- SrRh2Ga3 (space group Cmcm), (010) surface: r²SCAN E$_{vac}$ − E$_{F}$ 3.40 eV
- B2 TlCa, (321) slab: r2SCAN+rVV10 E$_{vac}$ − E$_{F}$ 3.26 eV
- AcIr3Zn2 (space group P6/mmm), (11-21) surface: r²SCAN E$_{vac}$ − E$_{F}$ 4.07 eV
- hexagonal In$_{2}$Ca (space group #194), (20$\bar{2}$3) slab: r²SCAN E$_{vac}$ − E$_{F}$ 3.72 eV
- NbV2B4 (space group Immm), (112) surface: r²SCAN E$_{vac}$ − E$_{F}$ 4.65 eV
- rhombohedral Mo$_{4}$Nb (space group #166), (02$\bar{2}$1) slab: r²SCAN E$_{vac}$ − E$_{F}$ 3.86 eV
- Ba2CuSn3 (space group Fmmm), (111) surface: r2SCAN+rVV10 E$_{vac}$ − E$_{F}$ 3.16 eV
- Sc3ZrN3 (space group I-43m), (310) surface: r²SCAN E$_{vac}$ − E$_{F}$ 2.67 eV
- tetragonal Ag$_{4}$Mg$_{4}$Ba$_{5}$ (space group #87), (110) slab: r²SCAN E$_{vac}$ − E$_{F}$ 2.26 eV
- YHf3N4 (space group P63/mmc), (0001) surface: r²SCAN E$_{vac}$ − E$_{F}$ 3.61 eV
- Au3In (space group Pmmn), (010) surface: GGA-PBEsol E$_{vac}$ − E$_{F}$ 4.72 eV
- CrZn5 (space group Cmmm), (130) surface: r²SCAN E$_{vac}$ − E$_{F}$ 4.33 eV
- orthorhombic Zn$_{9}$Pd$_{2}$Y$_{3}$ (space group #71), (101) slab: r²SCAN E$_{vac}$ − E$_{F}$ 3.61 eV
- tetragonal Ti$_{6}$C$_{2}$N (space group #136), (211) slab: r²SCAN E$_{vac}$ − E$_{F}$ 3.35 eV
- SrRh2Ga2 (space group Fddd), (100) surface: r²SCAN E$_{vac}$ − E$_{F}$ 3.74 eV
- orthorhombic Nb$_{2}$LiO$_{5}$ (space group #63), (110) slab: r²SCAN E$_{vac}$ − E$_{F}$ 3.04 eV
- Ti2C (space group R-3m), (10-14) surface: r²SCAN E$_{vac}$ − E$_{F}$ 3.85 eV
- PaC (space group Fm-3m), (100) surface: r2SCAN+rVV10 E$_{vac}$ − E$_{F}$ 2.15 eV
- rhombohedral zirconium monoboride (ZrB) (space group #166), (0001) slab: r2SCAN+D4 E$_{vac}$ − E$_{F}$ 4.71 eV; vs lab value: ZrB (Fm-3m): work function 4.48 eV
- NiRhB (space group Pnma), (013) surface, no spin: r²SCAN E$_{vac}$ − E$_{F}$ 4.95 eV
- Fe13Si2 (space group P-1), (110) surface: r²SCAN E$_{vac}$ − E$_{F}$ 4.35 eV
- La2Sc2O (space group P-3m1), (01-13) surface: r²SCAN E$_{vac}$ − E$_{F}$ 2.90 eV
- L12 Co$_{3}$Ti, (221) slab: r²SCAN E$_{vac}$ − E$_{F}$ 4.45 eV
- orthorhombic Y$_{3}$Sb$_{2}$Te (space group #71), (103) slab: r2SCAN+rVV10 E$_{vac}$ − E$_{F}$ 3.30 eV